Simulation summary

Task: estimate the r2SCAN result for cesium magnesium hydride (Cs$_2$MgH$_4$) [C2/m, No. 12].
Answer: density 2.94 g/cm³, energy above competing phases 26 meV/atom and cohesive energy 2.08 eV/atom

Q: What does r2SCAN+rVV10 give for Mg$_3$ONBr [R3m, No. 160]?
A: The density is 3.61 g/cm³, the energy above competing phases is 108 meV/atom and the cohesive energy is 4.16 eV/atom.